Calculated properties

Formula	Space group	Case	Theory	Remark	Result
antiperovskite La3PbC	-	relaxed using the r2SCAN functional	LAK + Boltzmann transport with a constant relaxation time	the same calculation in r2SCAN missed its lab check on Hall coefficients for a constant mean free path	ordinary weak-field Hall coefficient at 295 K (negative if electron-like) -7.74 ×10⁻¹⁰ m³/C
bare TiN(100)	-	etch step *Ti + *NH2 + HBr(g) → *Ti-Br + NH3(g) (HBr turning NH2 into NH3; once the site has reacted with 2 HBr), 1.16 nm² cell	r2SCAN+rVV10	not checked against measurements; a barrierless path may exist	activation barrier (from the start of the path) 0.49 eV; transition-state energy (relative to the separated reactants) -0.44 eV; reverse barrier (from the adsorbed products) 1.98 eV; overall barrier (largest rise from any state to a later one, desorption included) 1.07 eV
SiH4* → SiH3* + H* on Si-terminated C54-TiSi2(111) with 17.6 Ti/nm² preadsorbed	-	slab cell with a surface area of 1.36 nm²	optB88-vdW//rev-vdW-DF2	not checked against measurements; an adsorbed state may be short-lived; it may split as it lands; the program warned about an electronic state	reaction energy (each species adsorbed separately) -2.43 eV
OH-terminated amorphous TiO2 (4.1 OH nm⁻²)	-	TiCl4 adsorbed on a full inhibitor layer of aniline (bound by aniline + OH* → C6H6N* + H2O; 2.7 per nm²), in-plane cell area 1.46 nm²	r2SCAN+rVV10	one patch of a glass that a learned potential made	shortest distance from the molecule's Cl to the surface's Ti 2.55 Å; shortest distance from the molecule's Ti to an inhibitor's N 2.18 Å; shortest distance from the molecule's Ti to the surface's O 2.02 Å; height of the precursor's Ti above the undisturbed layer's top heavy atom -2.9 Å; net Bader charge of the adsorbed molecule -0.21 e
IrAl(110)/wz-AlN(0001)/IrAl(110) stack in short circuit	-	thickness = 8 cation planes, misfit strain applied to the CsCl-type IrAl electrodes, abrupt interfaces and a single domain assumed	LDA on r2SCAN+rVV10 geometries	the same calculation in r2SCAN+rVV10 missed its lab check; the electrode is strained by up to 5.8%; sensitive to the k-mesh; includes any change in the interface's bonding	change in the electron barrier on polarization switching (pointing away from the electrode minus toward it) 0.02 eV
amorphous 4:2:3 indium-gallium-zinc oxide	-	In atom (bonded to 6 O; 2.51 Å from the defect) at interstitial H (charge -1; as a hydroxyl; nearest metals In at 2.3 Å, In at 2.5 Å, Zn at 2.5 Å, In at 2.6 Å and In at 2.8 Å)	r2SCAN	such values missed their lab check, which had only other elements; a learned potential made the glass; metals trap two of the electrons, and in HSE06 such forms are almost never as stable as charge +1; the sign means little, as η is near 1	quadrupole coupling C_Q of ¹¹⁵In 280 MHz; field-gradient asymmetry η 0.98
amorphous In-Zn-O with In:Zn = 1:3	-	Zn atom (bonded to 4 O; 3.18 Å from the defect) at an O vacancy holding two H (charge +2; as one H on metal and a hydroxyl; the missing O was bonded to 1 In and 3 Zn; nearest metals Zn at 2.0 Å, Zn at 2.3 Å, Zn at 2.4 Å, In at 2.4 Å and Zn at 3.2 Å)	r2SCAN	not checked against measurements; a learned potential made the glass; without the cell's charged background, about 0.2 eV higher per unit of positive charge; with the core hole its sign may differ	initial-state Zn 1s binding-energy shift (relative to its element's mean in the defect-free film) 0.48 eV; initial-state Zn 1s binding-energy shift (relative to the same atom without the defect) 0.07 eV
Cl⁻ formation from gaseous MoO2ClBr by electron-induced ion-pair dissociation, leaving MoO2Br⁺	-	-	ωB97M-V//ωB97X-D3(BJ)	not checked against measurements	thermochemical threshold energy at 0 K 9.83 eV
β-Si3N4(0001) with 6.0 NH2 and 6.0 NH per nm²	-	reaction N-H* + Si2Cl6 → N-Si(SiCl3)Cl2* + HCl (first ligand exchange; SiCl3 = trichlorosilyl), 1.50 nm² cell	r2SCAN+rVV10	this method missed its lab check on barriers; other bonds change too	reverse barrier (from the adsorbed products) 1.08 eV; overall barrier (largest rise from any state to a later one, desorption included) 0.92 eV
gaseous WO2Et2⁺	-	doublet, rearranged, cation of: diethyldioxotungsten	ωB97X-D3(BJ)	-	zero-point energy 3.624 eV
Ti(NMe2)4 adsorbed on bare W(110)	-	coverage 0.88 per nm², reacted: split into TiC8H23N4 (on W) and H (on W), 2 C-H bonds opened and 1 Ti-H bond formed	r2SCAN+rVV10	this method missed its lab check; other products may be lower	reactive adsorption energy from the gas (negative if exothermic) -4.99 eV
non-crystalline InGaZnO4 formed by cooling at 270 kelvin per picosecond	-	O atom (bonded to 1 In and 2 Ga; 2.65 Å from the defect) at an O vacancy holding one H (charge +1; as H on metal; the missing O was bonded to 1 In, 1 Ga and 1 Zn; nearest metals Ga at 2.0 Å, In at 2.1 Å, Zn at 2.7 Å, In at 3.1 Å and Ga at 3.4 Å)	HSE06 on r2SCAN geometries	such values missed their lab check; a learned potential made the glass	quadrupole coupling C_Q of ¹⁷O 5.94 MHz
one Mg-for-Si substitution 4.2 Å deep in TaSi2(10-12) with Si termination	-	-	RPBE on rescaled rev-vdW-DF2 geometries	the same calculation in rev-vdW-DF2 missed its lab check on pure metals	substitution energy (Mg taken from solid Mg, Si returned to solid Si) 1.57 eV
a-SiO2 with 4.1 F atoms/nm²	-	etch step (*O)2SiF2 + HF(g) → (*O)SiF3 + *OH (HF breaking the Si-O back bond), site: Si, initial bonds: F 1.56 Å, F 1.58 Å, O 1.60 Å, O 1.61 Å, bond broken: 1.61 Å, cell area: 1.45 nm²	transition-state theory on HSE06-D3(BJ)//r2SCAN+rVV10 with a CCSD(T) cluster correction	r2SCAN+rVV10 missed its lab check on barriers; one patch of a glass that a learned potential made; one site of one small amorphous model; the surface is metastable, as it has a lower form	log10 of the rate of crossing the barrier in s⁻¹ (from the gas at 1 Torr, per free site, 25 °C) -13.8; log10 of the rate of crossing the barrier in s⁻¹ (from the gas at 1 Torr, per free site, 250 °C) -6.9; log10 of the rate of crossing the barrier in s⁻¹ (from the gas at 1 Torr, per free site, 600 °C) -3.2; log10 of the rate constant of crossing the barrier in s⁻¹ (from the adsorbed state, 25 °C) -7.0; log10 of the rate constant of crossing the barrier in s⁻¹ (from the adsorbed state, 250 °C) 1.1
monoclinic hafnium(IV) oxide	-	carbon incorporated on the oxygen sublattice complexed with tungsten incorporated on the hafnium sublattice, q = 0, 3-coordinate O site, point group C1	HSE06 at r2SCAN's lattice	-	bond length C-W (at the defect) 1.759 Å
Ru2 Si1	Pnma, #62	vacant silicon site	PBEsol + transition-state theory with r2SCAN vibrations	the same calculation in r2SCAN missed its lab check on diffusion in compounds; its lowest form is Ru vacancy plus Ru on Si's site	log10 of the defect's own diffusion coefficient in cm²/s at 300 °C (along a) -24.7
the gas-phase dissociative electron attachment e⁻ + SiEtCl3 → SiCl3⁻ + C2H5	-	-	r2SCAN-D4//ωB97X-D3(BJ)	not checked against measurements	thermochemical threshold energy at 0 K 0.81 eV
transition state for gas-phase abstraction from MoO2Cl2 by atomic hydrogen to give MoO2Cl and HCl	-	doublet PES	ωB97X-D3(BJ)	-	Mo-Cl distance (breaking bond) 2.29 Å; Mo-Cl Mayer bond order (breaking bond) 0.94; H-Cl distance (forming bond) 2.32 Å; H-Cl Mayer bond order (forming bond) 0.09
tetragonal (P4mm) BaTiO3(001) sandwiched between SrO-terminated SrIrO3(001) electrodes under short-circuit conditions	-	monodomain ferroelectric of 17 cation planes with TiO2 terminations, cubic-perovskite-type SrIrO3 epitaxially strained to it, atomically sharp interfaces	LDA on r2SCAN+rVV10 geometries	not checked against measurements; a band edge may be pinned at the Fermi level	out-of-plane electric field in the film (negative if it opposes the polarization) -1.8 MV/cm
elemental silicon	-	boron on a lattice site complexed with an iron interstitial, charge 0, spin 3/2, about C3v symmetry, nucleus: Si with 1 B at 2.13 Å, 3 Si at 2.37 to 2.47 Å and 1 Fe at 2.56 Å, 2.56 Å from the atom with the most spin, mean of 3 alike	HSE06	the isotropic part lacks core polarization	isotropic ²⁹Si hyperfine coupling a -3.30 MHz; axial ²⁹Si hyperfine coupling b (A∥ = a + 2b) -1.17 MHz
In2O3 with an amorphous structure	-	O atom (bonded to 4 In; 3.69 Å from the defect) at interstitial H (charge -1; as H on metal; nearest metals In at 1.8 Å, In at 2.0 Å, In at 2.2 Å, In at 3.0 Å and In at 3.4 Å)	LAK on r2SCAN geometries	such values missed their lab check; a learned potential made the glass; usually not the lowest form at this charge; includes a lasting rearrangement of the glass	quadrupole coupling C_Q of ¹⁷O 1.33 MHz
beta-Ga2O3	C2/m	Pt on Ga's site, octahedral Ga site, charge +1	r2SCAN	-	on-site force constant of Pt (softest direction) 39.6 eV/Å²; on-site force constant of Pt (intermediate direction) 47.8 eV/Å²; on-site force constant of Pt (stiffest direction) 50.8 eV/Å²
phosphorus–silver neutral-atom pair in isolation	-	energetically most favorable electronic state identified	scalar-relativistic r2SCAN	-	energy of the next electron configuration found above the lowest (0.3 Å apart) 0.47 eV; energy of the next electron configuration found above the lowest (0.8 Å apart) 0.25 eV; energy of the next electron configuration found above the lowest (0.9 Å apart) 0.92 eV; energy of the next electron configuration found above the lowest (1 Å apart) 0.28 eV; energy of the next electron configuration found above the lowest (1.1 Å apart) 0.27 eV; energy of the next electron configuration found above the lowest (1.2 Å apart) 0.64 eV
tetragonal (P42/nmc) ZrO2 with N on 3.12% of the anion sites and compensating vacancies on 1.56% of the O sites	-	clamped to the polar phase's (001) plane at +2% biaxial strain, in its own lowest orientation, Zr32O61N2 cell	r2SCAN+rVV10	not checked against measurements; the tetragonal cell is distorted, and is tetragonal only on average	mean optical permittivity 4.91